Formula, Symmetry, System, Functional, Remark, Result
C₄HfNb₃, Pm3̄m, -, "the Boltzmann equation for a metal (on r2SCAN's electron-phonon coupling, with PBEsol's spin-orbit correction)", -, "r2SCAN electron mean free path at room temperature, including any spin-orbit correction 3.7 nm; phonon contribution to the electrical resistivity at room temperature 25.71 μΩ cm; r2SCAN resistivity of a square wire of width 8 nm at room temperature, including any spin-orbit correction 32.7 μΩ cm; Drude relaxation time at room temperature (r2SCAN, with any spin-orbit correction) 4.2 fs; resistivity anisotropy ρ_max/ρ_min (r2SCAN, with any spin-orbit correction) 1.00; r2SCAN electron-phonon resistivity at room temperature in the lowest-resistivity direction, including any SOC correction 25.71 μΩ cm"
zircon-type YAsO4, I41/amd, -, Boltzmann equation in r2SCAN, -, "off-diagonal share of the lattice thermal conductivity at room temperature from r2SCAN Boltzmann transport 3.34 %; ratio of κL in the most conductive direction to that in the least conductive at room temperature (Boltzmann transport, r²SCAN) 1.62; lattice thermal conductivity along the least conductive direction at room temperature (BTE, r2SCAN) 11.07 W m⁻¹ K⁻¹; average relative linewidth ⟨Γ/ω⟩ at room temperature from the r2SCAN phonon Boltzmann equation 1.23 %; average κL (r2SCAN, 300 K) 13.37 W m⁻¹ K⁻¹"
Co₃NiSi₈, Pm3̄m, -, "phonons alone in r2SCAN, at 300 K", -, "r2SCAN electron mean free path at room temperature, including any spin-orbit correction 15.3 nm; phonon contribution to the electrical resistivity at room temperature 8.55 μΩ cm"
AuLa₄Te₃, Cmmm, -, Boltzmann equation in the hybrid HSE06, -, relative weight of the Wigner coherence term in κ_lat at room temperature (BTE with the HSE06 hybrid functional) 3.23 %; HSE06 mean relative line width of the phonon modes at room temperature from the Peierls-Boltzmann equation 0.79 %
CaCr₂LaO₆, Pmn2₁, -, "r2SCAN+DMFT at 600 K with no U on the anions, paramagnetic, from the conductivity under 0.5 eV", "as a metal, which may be false", plasma energy ħω_p from σ1(ω) below 0.5 eV in dynamical mean-field theory 1.58 eV
In3GaP4, I-42m, temperature: 300, HSE06 hybrid DFT, -, "highest principal lattice thermal conductivity at room temperature from the Peierls–Boltzmann equation with the HSE06 hybrid functional 47.15 W m⁻¹ K⁻¹; HSE06-BTE average κ_lat at room temperature with no isotope scattering 47.27 W m⁻¹ K⁻¹; fractional four-phonon scattering rate Γ4/Γ_tot of heat-carrying phonons at room temperature from the HSE06 Boltzmann transport equation (BTE) 21.2 %; thermal-conductivity-weighted median phonon mean free path at room temperature from HSE06 BTE calculations 529.1 nm; phonon thermal conductivity along a at room temperature from the BTE with HSE06 force constants 47.15 W m⁻¹ K⁻¹; b-axis lattice thermal conductivity at room temperature (HSE06, phonon BTE) 47.15 W m⁻¹ K⁻¹"
RbSn₃Zn, Cmcm, -, r2SCAN+rVV10, -, total magnetic moment per atom 0.00 μB per atom
Bi₄HfTi₄, I4/m, (110)-oriented surface, r2SCAN meta-GGA, -, specific surface energy 0.45 J m-2
Ga₃Nd₂Zn₂, Cmcm, -, linear response in PBEsol, -, λe-ph 0.42
LaRhSn, P-62m, -, "isotropic Eliashberg theory in PBEsol, with spin-orbit coupling", -, isotropic Eliashberg Tc with SOC 3.5 K
NdNi₂Si₂, I4/mmm, -, "r2SCAN+rVV10, from the optical spectrum", -, intraband plasma energy ħω_p 4.99 eV
Ga₂SiTe, P4̄m2, carriers: electrons, "PBEsol, with the gap widened to HSE06's", -, high-frequency dielectric constant with the band gap corrected to the HSE06 value 12.6; total (electronic + ionic) dielectric constant with the gap shifted to that of HSE06 14.5
CaFe₂HoO₆, Pmn2₁, -, "Meep, on r2SCAN with the gap of HSE06", -, polarization extinction ratio (PER) of the wire grid at 248 nm 13.8 dB; wire grid polarizer transmission (248 nm) 43 %
AgCuHgGeSe4, I-4, -, r2SCAN+rVV10, -, "hyperbolic bandwidth 0.00 eV; chroma C* 5; lightness L* 59; red–green coordinate a* 4; CIE b* -1; total solar absorptance of a smooth, flat surface 69 %"
PrRe₄Si₂, Cmmm, -, DFT (PBEsol), -, crystal density 13.28 g/cm³; decomposition energy ΔEd (compound minus competing phases) 12 meV per atom; total DOS at the Fermi energy 0.71 per eV per atom
ordered LaI₁.₅Cl₁.₅, P6̄, "gap: HSE06, wavelength: 589, thickness: 500", "r2SCAN with independent particles and HSE06's gap, where absorption reaches 1 per μm", -, absorption onset (α = 1 μm⁻¹) 3.95 eV